DFT results

[DFT-HSE06] ordered MgTe0.25Se0.75 in R3m, No. 160: heat of formation = -1.30 eV/atom
[DFT-r2SCAN] La7LuNb24O72 in Cm: heat of formation = -3.11 eV/atom
[DFT-r2SCAN] BiInS2 in P-1, No. 2: heat of formation = -0.45 eV/atom
[DFT-r2SCAN] MnAl2Si in P63/mmc, No. 194: heat of formation = -0.19 eV/atom
[DFT-r2SCAN] YNi4In6 in I-42m, No. 121: heat of formation = -0.34 eV/atom
[DFT-r2SCAN] VSi15(CN2)8N16 in P1, No. 1: heat of formation = -0.75 eV/atom
[DFT-r2SCAN] MnPdAs in F-43m, No. 216: heat of formation = -0.40 eV/atom
[DFT-r2SCAN] barium samarium niobate (Ba2SmNbO6) in Fm-3m, No. 225: heat of formation = -3.33 eV/atom